Compound & Symmetry & Functional & Result \\
\hline
KScGe$_2$O$_6$ & No. 15 & r2SCAN + SOC & r2SCAN gap with the coupling 4.47 eV \\
ScTaCo$_2$ & No. 123 & DFT (r2SCAN) & volume 15 Å³/atom \\
C$_{16}$H$_{10}$AgClN$_4$O$_6$ & No. 2 & r2SCAN+rVV10 & elastic constant (C45) -5.1 GPa; elastic constant (C46) 3.1 GPa; elastic constant (C56) -5.0 GPa \\
ordered Rb$_{0.4}$Li$_{0.6}$Cl & No. 71 & r2SCAN shifted to the HSE06 gap & refractive index at long wavelengths 1.60; electronic permittivity 2.55; refractive index at 589 nm 1.61; birefringence at long wavelengths 0.005; birefringence at 589 nm 0.005; Abbe number 51 \\
Pt$_2$Cu$_3$Zn & No. 65 & DFT (r2SCAN) & absorption of a small sphere in water (400 to 700 nm) 18 μm²/μm³; absorption of a small sphere in water (700 to 1350 nm) 4.5 μm²/μm³ \\
Ca$_2$Rh$_3$P$_2$ & No. 12 & DFT (r2SCAN) & resistivity times mean free path along worst axis 45.8 ×10⁻¹⁶ Ω m² \\
ThNi$_2$Sn$_2$ & No. 129 & DFT (r2SCAN) & reflectance (450 nm) 42 %; reflectance (550 nm) 46 %; reflectance (633 nm) 51 %; reflectance (650 nm) 52 % \\
Na$_2$Cu$_3$(SeO$_3$)$_4$·4H$_2$O & No. 14 & r2SCAN+U & nearest neighbours (H–O) 0.98 Å; nearest neighbours (Se–O) 1.68 Å; nearest neighbours (Cu–O) 1.95 Å; nearest neighbours (Na–O) 2.33 Å \\
Ag$_6$MgF$_{12}$ & No. 148 & hybrid DFT (HSE06) & sizes of the largest moments within atomic spheres (Ag) 0.44 μB; sizes of the largest moments within atomic spheres (F) 0.16 μB \\
La$_3$Ni$_4$P$_4$O$_2$ & No. 139 & DFT (r2SCAN) & permittivity at 633 nm (ε1) 0.46; permittivity at 633 nm (ε2) 5.5 \\
Cu$_3$TiO$_4$ & No. 14 & r2SCAN+U & shear modulus 40.9 GPa; Young's modulus 112 GPa; Poisson ratio 0.37; density 5.51 g/cm³; hydrostatic bulk modulus 130 GPa; universal anisotropy index 2.4 \\
Ba$_5$Zn & No. 12 & DFT (r2SCAN) & states at the Fermi level 1.00 per eV per atom \\
Ta$_3$Pt$_5$ & No. 123 & DFT (r2SCAN) & plasma frequency 3.27 eV; rms Fermi velocity 3.28 ×10⁵ m/s; resistivity times mean free path 17.1 ×10⁻¹⁶ Ω m²; lowest plasma frequency 2.63 eV; highest plasma frequency 3.54 eV; resistivity times mean free path along best axis 15.3 ×10⁻¹⁶ Ω m² \\
TiV$_3$W$_4$ & No. 47 & DFT (r2SCAN) & mean interband ε2 from 800 to 2500 nm 30 \\
Ra2CaPuO6 & C2/m & DFT (r2SCAN) & mean electron mass 50.00 m_e \\
Li3BaFeN3 & R-3 & DFT (r2SCAN) & net moment 0.0 μB/atom \\